## GaN(0001), with three F for every four top Ga atoms, surface N atom (bonded to 4 Ga; 2.6 Å below the surface's top heavy atom; one of 5 alike)
HSE06 ΔSCF on r²SCAN+rVV10 geometries results
remark: its lab check passed, but had no case like this; the slab has an unscreened polarization field
N 1s ionization potential (IP, relative to vacuum, aligned to one experimental line): 403.95 eV

## α-cristobalite-type SiO2(101) with a surface fluorine concentration of 4.9 × 10¹⁸ atoms m⁻², N atom (bonded to 2 C, and to Si of the surface) of intact adsorbed pyridine, coverage = 0.61/nm2
PBEsol ΔSCF on r²SCAN+rVV10 geometries results
remark: its lab check passed, but had no case like this
N 1s BE (vs. E_vac of the adsorbate-free surface, one-point calibration to experiment): 406.39 eV

## NH2- and NH-covered beta-phase Si3N4(0001) (6.0 and 6.0 per nm², respectively), N atom (in C2H9N2Si; bonded to 2 H and Si) of the adsorbed product of the step N-SiH(NMe2)2* + NH3 → N-SiH(NH2)(NMe2)* + HNMe2 (earlier: SiH(NMe2)3 binds at N-H and loses NMe2 as HNMe2), coverage = 0.67/nm2
PBEsol ΔSCF on r²SCAN+rVV10 geometries results
remark: its lab check passed, but had no case like this; the product may have lower forms
N 1s BE (vs. E_vac of the adsorbate-free surface, one-point calibration to experiment): 402.74 eV
N 1s relative binding energy (substrate line set to zero): 2.19 eV

## O(2×1)/Mo(110) with threefold-hollow adsorption at θ_O = 0.5, N atom (in C2H6N; bonded to 2 C, and to 2 Mo of the surface) of reacted Hf(NMe2)4 (split into C6H18HfN3 (on Mo and O) and C2H6N (on Mo)), coverage = 0.89/nm2
r²SCAN ΔSCF on r²SCAN+rVV10 geometries results
remark: its lab check passed, but had no case like this; other products may be lower
Fermi-referenced N 1s XPS binding energy calibrated to a single measured peak: 398.22 eV

## a-HfO2 between two TiN(001) contacts (5.2 extra O/nm²), N atom (bonded to 5 Ti at 2.01 to 2.12 Å; 3.0 Å from the defect's centre; 2.2 Å into the electrode from the electrode's outer plane) at F on N's site (in the electrode's outer plane) in a stack
r²SCAN ΔSCF results
remark: atoms' shifts narrowly missed their lab check; one small model of the interface; the stack has a lower, rebuilt form; includes a wider rearrangement of the stack; atoms move off their sites
XPS binding energy of N 1s with respect to the Fermi level, calibrated to a single experimental line: 396.64 eV
N 1s BE shift vs. the mean BE inside the defect-free electrode: -0.65 eV

## TaN(100) (cubic, clean, distorted), surface N atom (bonded to 3 Ta, and to Hf of the adsorbate; 0.7 Å above the adsorbate-free surface's top heavy atom) beside intact adsorbed HfCp(NMe2)3, coverage = 0.65/nm2
RPBE ΔSCF on r²SCAN+rVV10 geometries results
remark: its lab check passed, but had no case like this; the thin slab distorts; the surface is metastable, as it has a lower form; the slab is probably too thin, so it may be 0.4 eV off; a bond of the surface opens
Fermi-referenced N 1s XPS binding energy calibrated to a single measured peak: 396.66 eV
N 1s relative binding energy (substrate line set to zero): -1.79 eV

## bare Co(0001) slab, N atom (bonded to 3 Co of the surface) of reacted NF3 (split into N (on Co) and 3 × F (on Co)), coverage = 1.19/nm2
RPBE ΔSCF on r²SCAN+rVV10 geometries results
remark: its lab check passed, but had no case like this; other products may be lower
Fermi-referenced N 1s XPS binding energy calibrated to a single measured peak: 396.52 eV

## bare a-InGaZnO4 surface, N atom (bonded to 2 H and C, and to Zn of the surface; donating an H bond to O) of intact adsorbed aniline, coverage = 0.86/nm2
PBEsol ΔSCF on r²SCAN+rVV10 geometries results
remark: its lab check passed, but had no case like this; one small patch, and a learned potential made the glass
N 1s BE (vs. E_vac of the adsorbate-free surface, one-point calibration to experiment): 406.35 eV

## amorphous Al2O3 bearing 7.2 OH groups per square nanometer, N atom (in C10H31N5Ta; bonded to H, 2 C and Ta; donating an H bond to O) of reacted Ta(NMe2)5 (turned into C10H31N5Ta (with H from the slab, on O)), coverage = 0.45/nm2
HSE06 ΔSCF on r²SCAN+rVV10 geometries results
remark: its lab check passed, but had no case like this; one small patch, and a learned potential made the glass; the surface is metastable, as it has a lower form; other products may be lower
N 1s BE (vs. E_vac of the adsorbate-free surface, one-point calibration to experiment): 404.61 eV

## bare Rh(111) slab, N atom (bonded to 3 C, and to Rh of the surface) of intact adsorbed NMe3, coverage = 1.01/nm2
r²SCAN ΔSCF on r²SCAN+rVV10 geometries results
remark: its lab check passed, but had no case like this
Fermi-referenced N 1s XPS binding energy calibrated to a single measured peak: 400.11 eV

## O-enriched TiN(001)/monoclinic ZrO2(010)/TiN(001) heterostructure (O excess of 5.5 nm⁻²), N atom (bonded to 6 Ti at 2.09 to 2.15 Å; 4.3 Å into the electrode from the electrode's outer plane) in a stack
r²SCAN ΔSCF results
remark: atoms' shifts narrowly missed their lab check; one small model of the interface
XPS binding energy of N 1s with respect to the Fermi level, calibrated to a single experimental line: 397.18 eV
N 1s core-level shift relative to the mean binding energy inside the electrode: 0.00 eV

## bare monoclinic-phase HfO2 (-111) substrate, N atom (bonded to 2 H and N, and to Hf of the surface; donating an H bond to O) of intact adsorbed N2H4, coverage = 0.76/nm2
PBEsol ΔSCF on r²SCAN+rVV10 geometries results
remark: its lab check passed, but had no case like this
N 1s BE (vs. E_vac of the adsorbate-free surface, one-point calibration to experiment): 406.50 eV